Computed values

formula, space group, case, method, result
Al₂GaN₂P, P3m1, under uniaxial strain of -2.25% in the [112̄0] direction, r²SCAN, a-axis lattice constant 3.355 Å; cell parameter along the c axis 8.457 Å; volumetric mass density 3.738 g/cm3; mean NN distance 1.984 Å; shortest Ga–X distance (X in the first shell) 1.963 Å; largest Ga–ligand distance in the first coordination shell 2.032 Å
Cu2ZnZrSe4, I-4, -, PET-OMAD-S (machine-learned potential), bulk elastic modulus 67 GPa